First-principles data

When TbCmV2O8 [I-4m2] is calculated with r²SCAN, the site moments without 4f moments (Cm) is 6.42 μB.